DFT results

When Cs$_3$Ag$_2$ScF$_9$ (space group P$\bar{3}$m1, #164) is calculated with r2SCAN, the 5p-projected electron count per Cs site in the occupied bands is 5.9, the occupied Cs 5p band center relative to the Fermi level is -6.86 eV, the 4d-projected electron count per Ag site in the occupied bands is 9.6, the occupied Ag 4d band center relative to the Fermi level is -2.24 eV, the 3d-projected electron count per Sc site in the occupied bands is 1.0 and the occupied Sc 3d band center relative to the Fermi level is -4.65 eV.
When PbFCl-type LaSeF (space group P4/nmm) is calculated with r2SCAN, the 5d-projected electron count per La site in the occupied bands is 1.4, the occupied La 5d band center relative to the valence band maximum is -3.36 eV, the 4f-projected electron count per La site in the occupied bands is 0.2, the occupied La 4f band center relative to the valence band maximum is -2.14 eV, the 4p-projected electron count per Se site in the occupied bands is 4.6 and the occupied Se 4p band center relative to the valence band maximum is -1.46 eV.
When Cs3As5O9 (space group P31m) is calculated with r2SCAN shifted to the HSE06 gap, the ordinary refractive index at 589 nm is 1.79 and the refractive index n in the crystallographic c direction at λ = 589 nm is 1.76.
When Be(NH$_3$)$_2$F$_2$ (space group P2$_1$/c, #14) is calculated with r2SCAN+rVV10, the compression modulus is 26 GPa.
When TiMnIrAl (space group I$\bar{4}$m2, #119) is calculated with r2SCAN, the 3p-projected electron count per Al site in the occupied bands is 2.7 and the occupied Al 3p band center relative to the valence band maximum is -3.69 eV.
When Y$_5$Au$_4$Ga (space group P4/mmm, #123) is calculated with r2SCAN, the Y-4d N(E$_F$) per eV per Y atom is 0.67, the Au-5d N(E$_F$) per eV per Au atom is 0.079, the Ga-4s N(E$_F$) per eV per Ga atom is 0.043 and the Ga-4p N(E$_F$) per eV per Ga atom is 0.31.
We ran r2SCAN on Cr$_2$S$_3$ (space group P2$_1$/m, #11) and found that its volume is 18 Å³/atom.
When EuAg2SnS4 (space group I222) is calculated with HSE06, the calculated band gap is 1.0 eV.
When ScCmO3 (space group Pnma) is calculated with r2SCAN, the calculated band gap is 4.0 eV.
When Rb$_3$NaAu$_2$Bi$_2$ (space group Pm, #6) is calculated with r2SCAN+rVV10, the calculated band gap is 0.9 eV.
We ran r2SCAN on Zr$_5$Bi (space group P$\bar{6}$2m, #189) and found that its Zr-4d N(E$_F$) per eV per Zr atom is 1.15, its Bi-6s N(E$_F$) per eV per Bi atom is 0.033 and its Bi-6p N(E$_F$) per eV per Bi atom is 0.25.
We ran r2SCAN+rVV10 shifted to the HSE06 gap on Na$_3$Li$_3$HgBr$_8$ (space group R$\bar{3}$m, #166) and found that its n(0) is 1.86, its high-frequency dielectric constant is 3.45, its refractive index at a wavelength of 589 nm is 1.91, its birefringence in the long-wavelength limit is 0.020, its birefringence value (Δn) at λ = 589 nm is 0.026 and its V$_d$ is 22.